Simulation summary

1. orthorhombic Ti₅VAg₈ (space group No. 65), +2.4% (001) biaxial strain, out-of-plane dimension fixed: GGA-PBEsol (remark: not the ground state) magnetic moment per atom 0.15 μB/atom
2. tetragonal PdNi₂Si₂ (space group No. 139): GGA-PBEsol optical reflectivity at a wavelength of 589 nm 60.02 %, refractive index at a wavelength of 589 nm 2.816, k at 589 nm 3.689, refractive index at a wavelength of 193 nm 1.681, k at 193 nm 2.082
3. trigonal Cd₃Hg₂Zn₃S₈ (space group No. 156): Stillinger-Weber (force field) modulus of rigidity (Hill average) 34.58 GPa, VRH-averaged elastic modulus E 90.39 GPa, C11 129.8 GPa, C12 54.12 GPa, C13 50.94 GPa, C33 130.6 GPa
4. Cd2Fe3Ge (space group R-3m): MS0 density of states N(E) averaged over approximately EF ± 0.2 eV 0.585 states/eV per atom, electron spin polarization in an energy window around EF -33.60 %, largest atomic spin magnetic moment 2.304 μB